{"formula": "bare Cu(111)", "case": "reaction MoOCl4 → MoOCl3* + Cl* (dissociative adsorption), 0.88 nm² cell", "xc": "r2SCAN+rVV10", "remark": "this method missed its lab check on barriers; a higher saddle may lie on the way; the saddle covers only a later part of the step", "activation barrier relative to the start of the reaction pathway [eV]": 0.01, "TS energy vs. separated reactants [eV]": -3.09, "reverse barrier [eV]": 0.08}
{"formula": "InF3(01-12) slab", "case": "ligand transfer F* + GeCl4 → Cl* + GeFCl3, which hands Cl to a top In atom (originally bonded to 6 F), 1.17 nm² cell", "xc": "HSE06-D3(BJ)//r2SCAN+rVV10", "remark": "r2SCAN+rVV10 missed its lab check on barriers", "energy barrier from the adsorbed state [eV]": 0.18, "ETS relative to the separated reactants [eV]": -0.25, "reverse reaction barrier with the products still adsorbed [eV]": 0.35, "overall barrier height with desorption, max(Ej − Ei) for state j after state i [eV]": 0.33}
{"formula": "Si(100)-(2×1), with one F on each dimer atom", "case": "etch step (*Si)2(*SiF)Si• + CH2F2(g) → (*Si)2(*SiF)SiF + CH2F(g) (the dangling bond taking F from CH2F2), 1.18 nm² cell", "xc": "HSE06-D3(BJ)//r2SCAN+rVV10", "remark": "this method missed its lab check on barriers; its electronic state is in doubt; semilocal DFT tends to lower or remove radicals' barriers", "activation energy Ea with respect to the adsorbed reactant state [eV]": 1.08, "ETS (relative to separated reactants) [eV]": 0.72, "E(TS) − E(adsorbed products) [eV]": 1.40, "overall barrier height (greatest energy of any state above any preceding one, desorption steps included) [eV]": 1.08}
{"formula": "Si0.5Ge0.5(100), with OH on each dimer's Si and H on its Ge, on alternate sides of the row", "case": "etch step (*Ge)2(*GeH)Si(OH) + HCl(g) → (*Ge)2(*GeH)SiCl + H2O(g) (HCl replacing OH), at the Si that starts bonded to O at 1.66, Ge at 2.39, Ge at 2.39 and Ge at 2.46 Å, whose 1.66 Å bond breaks, 1.22 nm² cell", "xc": "HSE06-D3(BJ)//r2SCAN+rVV10", "remark": "r2SCAN+rVV10 missed its lab check on barriers; one random arrangement of the alloy", "activation energy Ea with respect to the adsorbed reactant state [eV]": 0.80, "ETS (relative to separated reactants) [eV]": 0.33, "E(TS) − E(adsorbed products) [eV]": 1.03}
{"formula": "β-Si3N4(0001) surface with OH and NH densities of 6.0 and 6.0 nm⁻², respectively", "case": "reaction O-H* + hexyne → O-(hexyne·H)* (hexyne = 3-hexyne), 1.50 nm² cell", "xc": "optB88-vdW//r2SCAN+rVV10", "remark": "r2SCAN+rVV10 missed its lab check on barriers; the slab has a lower form", "reaction barrier from the adsorbed state [eV]": 1.73, "apparent activation energy relative to the separated reactants [eV]": 0.98}
{"formula": "SiO2(101) surface (α-cristobalite) bearing 4.9 OH/nm² as single silanols", "case": "reaction O-AlMe2* + NH3 → O-AlMe(NH2)* + CH4 (co-reactant's ligand exchange; following O-H* + AlMe3 → O-AlMe2* + CH4; the grafted Al is bonded to one O and one OH of the surface), 1.63 nm² cell", "xc": "HSE06-D3(BJ)//r2SCAN+rVV10", "remark": "r2SCAN+rVV10 missed its lab check on barriers", "energy barrier measured from the adsorbed state [eV]": 0.94, "TS energy vs. separated reactants [eV]": -0.10, "reverse activation barrier measured from the adsorbed final state [eV]": 0.49}
{"formula": "hydrogenated amorphous silicon nitride (SiN:H) with 20% H (modelled as Si44N62H26)", "case": "reaction Si-H + CH3OH → Si-OCH3 + H2 of one molecule with one Si-H bond, at the bond with the lowest transition state found", "xc": "r2SCAN on r2SCAN+rVV10 geometries", "remark": "barely checked against measurements; the glass is a bond-switching model; probably about 0.2 eV too low, to judge by coupled cluster on molecules", "transition-state energy above the molecule's lowest state beside the bond [eV]": 1.54}
{"formula": "clean Ru(0001)", "case": "reaction Mo(cht)(CO)3 → C10H7MoO3* + H* (by C-H scission; Mo(cht)(CO)3 = tricarbonyl(cycloheptatriene)molybdenum), 1.01 nm² cell", "xc": "rev-vdW-DF2//r2SCAN+rVV10", "remark": "r2SCAN+rVV10 missed its lab check on barriers; the adsorbed molecule has a nearly broken bond", "reaction barrier from the adsorbed state [eV]": 0.93}
{"formula": "amorphous TiO2 with 4.1 OH/nm²", "case": "reaction C5H13O2Si* + H2O → C5H14O3Si + H* at a full inhibitor layer of trimethoxy(propyl)silane (bound by Si(nPr)(OMe)3 + H* → SiC5H13O2* + CH4O; 2.0 per nm²), 1.46 nm² cell", "xc": "optB88-vdW//r2SCAN+rVV10", "remark": "r2SCAN+rVV10 missed its lab check on layers' densities and losses; one patch of a glass that a learned potential made; the reference surface relaxed to a lower form", "reaction barrier from the adsorbed state [eV]": 1.54, "apparent activation energy relative to the separated reactants [eV]": 0.70, "E(adsorbed products) − E(separated reactants) [eV]": 0.06, "reaction energy to the fully separated products, referenced to the separated reactants [eV]": 1.48, "ΔE_des (gaseous product) [eV]": 1.42}
{"formula": "otherwise H-covered 4H-SiC(0001)", "case": "reaction C2H2(g) → C2H2* (addition to dangling bonds; one C atom bonds to each site) at two neighbouring top atoms (bare Si and bare Si), 0.98 nm² cell", "xc": "r2SCAN+rVV10", "remark": "this method missed its lab check on barriers; a spin crossing wasn't calculated; no saddle was found", "activation barrier relative to the start of the reaction pathway [eV]": 0.00}
{"formula": "bare TiN(100)", "case": "reaction RuCp2 → Ru(C5H5)* + C5H5* (RuCp2 = bis(cyclopentadienyl)ruthenium), 1.16 nm² cell", "xc": "rev-vdW-DF2//r2SCAN+rVV10", "remark": "r2SCAN+rVV10 missed its lab check on barriers; a structure isn't fully relaxed", "reaction barrier from the adsorbed state [eV]": 2.20, "apparent activation energy relative to the separated reactants [eV]": 1.59}
{"formula": "amorphous InGaZnO4 with 6.9 OH/nm²", "case": "reaction O-Ta(NMe2)4* + H2O → O-Ta(NMe2)3(OH)* + HNMe2 (co-reactant's ligand exchange; following O-H* + Ta(NMe2)5 → O-Ta(NMe2)4* + HNMe2; the grafted Ta is bonded to two O of the surface), 1.16 nm² cell", "xc": "r2SCAN+rVV10", "remark": "this method missed its lab check on barriers; a higher saddle may lie on the way; a lower path may exist; one patch of a glass that a learned potential made; the barrier may be largely the molecule's release from another site", "energy barrier measured from the adsorbed state [eV]": 1.36, "TS energy vs. separated reactants [eV]": 0.45, "reverse activation barrier measured from the adsorbed final state [eV]": 1.38}
{"formula": "(0001)-oriented α-Al2O3 with a hydroxylated surface, 15.3 bridge-bonded OH per nm²", "case": "reaction O-H* + O-AlEt2* → (O)2AlEt* + C2H6 (later ligand exchange; following O-H* + AlEt3 → O-AlEt2* + C2H6; the grafted Al is bonded to one O and one OH of the surface), 1.37 nm² cell", "xc": "r2SCAN+rVV10", "remark": "this method missed its lab check on barriers", "activation energy [eV]": 0.72, "reverse activation barrier measured from the adsorbed final state [eV]": 2.01}
{"formula": "amorphous HfO2 with 6.7 OH/nm²", "case": "reaction [C6H6N]* + Hf(OtBu)4 → OtBu* + [C6H6N]Hf(OtBu)3 (Hf(OtBu)4 = tetrakis(tert-butoxo)hafnium) at a full inhibitor layer of aniline (bound by aniline + OH* → C6H6N* + H2O; 4.2 per nm²), less one molecule per cell,, 1.19 nm² cell", "xc": "rev-vdW-DF2//r2SCAN+rVV10", "remark": "not checked against measurements; an unconfirmed saddle; crowded by its periodic images; one patch of a glass that a learned potential made", "reaction barrier from the adsorbed state [eV]": 2.06}
{"formula": "otherwise clean Si(001)-2×1 with one P atom substituted at the nearest equivalent top-layer site that is not bonded to the site", "case": "reaction SiH2* → SiH* + H* (decomposition of an adsorbed fragment; the group's H moves to a surface Si atom that is bonded to its site) bridging neighbouring atoms of two dimers in one row (Si and Si), 2.36 nm² cell", "xc": "RPBE//r2SCAN+rVV10", "remark": "r2SCAN+rVV10 missed its lab check on barriers", "activation energy [eV]": 0.91}
{"formula": "otherwise hydrogen-covered germanium (001)-(2×1) surface", "case": "reaction Cl* + H* → HCl(g) (recombinative desorption) at the two atoms of one dimer (Ge-Cl and Ge-H), 2.56 nm² cell", "xc": "RPBE//r2SCAN+rVV10", "remark": "r2SCAN+rVV10 missed its lab check on barriers; a lower path may exist; no saddle was found", "activation energy [eV]": 1.44}
{"formula": "otherwise hydrogen-covered GaN (0001) face with a single Sc atom incorporated at the closest equivalent outermost-layer site not directly bonded to the reaction center", "case": "reaction NH2* + H* → NH3(g) (recombinative desorption) at two neighbouring top atoms (Ga-NH2 and Ga-H), H on three top atoms in four, 1.05 nm² cell", "xc": "rev-vdW-DF2//r2SCAN+rVV10", "remark": "r2SCAN+rVV10 missed its lab check on barriers; the surface rearranged as it relaxed", "activation energy [eV]": 2.05, "reverse activation barrier measured from the adsorbed final state [eV]": 0.32, "overall kinetic barrier for reaction and desorption (largest cumulative climb between any state and a later one) [eV]": 2.63}